Nb4W2Ge3C3 (#15); DFT (r2SCAN); mean Bader charge (Nb): 1.41 e; mean Bader charge (W): 1.02 e; mean Bader charge (Ge): -0.79 e; mean Bader charge (C): -1.77 e
BaSrSb2 (#8); r2SCAN+rVV10; mean Bader charge (Ba): 1.23 e; mean Bader charge (Sr): 1.40 e; mean Bader charge (Sb): -1.32 e
Mn2Se3 (#12); DFT (r2SCAN); mean Bader charge (Mn): 1.19 e; mean Bader charge (Se): -0.80 e
Pd4PtBi2 (#12); DFT (r2SCAN); mean Bader charge (Pd): -0.19 e; mean Bader charge (Pt): -0.56 e; mean Bader charge (Bi): 0.66 e
K2Mg5Sn3 (I4/mmm); DFT (r2SCAN); mean Bader charge (K): 0.74 e; mean Bader charge (Mg): 1.43 e; mean Bader charge (Sn): -2.88 e
K3Y3ThTe8 (#166); r2SCAN+rVV10; mean Bader charge (K): 0.80 e; mean Bader charge (Y): 1.88 e; mean Bader charge (Th): 2.07 e; mean Bader charge (Te): -1.26 e
Mg14NbSb (#187); DFT (r2SCAN); mean Bader charge (Mg): 0.65 e; mean Bader charge (Nb): -6.10 e; mean Bader charge (Sb): -2.72 e
calcium borohydride (Ca(BH4)2) (#84); DFT (r2SCAN); mean Bader charge (Ca): 1.62 e; mean Bader charge (B): 1.78 e; mean Bader charge (H): -0.65 e